Simulation summary

Cleavage fracture on a (0001) plane decorated with Si_Ru substitutional defects in ruthenium (Ru) (space group No. 194) (1 Si per 4 primitive in-plane unit cells (planar density 3.95 × 10¹⁴ cm⁻²), electrically neutral cell, fracture plane between layers initially 2.13 Å apart) was studied in RPBE on rescaled r2SCAN geometries (remark: the same calculation in r2SCAN missed its lab check; may be of another magnetic state), where its change in relaxed work of separation per Si atom (bulk-to-surface segregation energy, negative if embrittling) equals -0.91 eV and its relative change in relaxed work of separation with respect to the pure crystal equals -11.6 %.